Computed values

* dinickel germanide (P-62m): optB86b-vdW density of states within about 0.4 eV of the Fermi level 0.457 states/eV per atom
* Pt8ZnIn5Ga2 (Amm2): PBEsol density of states within about 0.4 eV of the Fermi level 0.339 states/eV per atom
* Au9MnMg2 (P4/mmm), neutral Mg antisite on the Au site (Mg_{Au}) (site 1 of 4), simulation box of 24 atoms: r2SCAN+rVV10 (remark: doubtful) density of states within about 0.4 eV of the Fermi level 0.294 states/eV per atom
* Pt3Ge2 (Cmcm), Re substitutional on Pt (Re_{Pt}) (10-fold site), substituted fraction x = 1/18: HSE06 density of states within about 0.4 eV of the Fermi level 0.306 states/eV per atom
* Sn2CoZr6 (P-62m), neutral Co antisite on the Zr site (Co_{Zr}) (14-fold site), simulation box of 27 atoms: r²SCAN density of states within about 0.4 eV of the Fermi level 0.876 states/eV per atom, spin polarisation near the Fermi level 0.36 %, net spin moment of the cell 2.452 μB, largest spin moment on one atom 1.992 μB
* Ge10SiC (Cm), neutral Ge vacancy (V_{Ge}) (site 4 of 10), simulation box of 36 atoms: AM05 density of states within about 0.4 eV of the Fermi level 0.217 states/eV per atom
* MoPt2SiGe2 (Pmc21), neutral C interstitial, 24-atom cell: PBEsol density of states within about 0.4 eV of the Fermi level 0.284 states/eV per atom
* C15 Rh2Yb, Ir substitutional on Rh (Ir_{Rh}), substituted fraction x = 1/16: PBEsol (remark: doubtful) density of states within about 0.4 eV of the Fermi level 4.482 states/eV per atom, net spin moment of the cell 2.673 μB
* Ga2ZnMgBa (I-4m2), Al substitutional on Ga (Al_{Ga}), dopant: Al, 10%: LDA density of states within about 0.4 eV of the Fermi level 0.482 states/eV per atom
* Ag5In2Sn (Pmmm): PBEsol (remark: doubtful: the k-mesh, or the interpolation on it, may be too coarse) density of states within about 0.4 eV of the Fermi level 0.327 states/eV per atom
* B20 nickel monosilicide (P213), C substitutional on Si (C_{Si}), substituted fraction x = 1/16: r²SCAN density of states within about 0.4 eV of the Fermi level 0.292 states/eV per atom
* InIr4Se8 (I-4m2): HSE06 density of states within about 0.4 eV of the Fermi level 0.497 states/eV per atom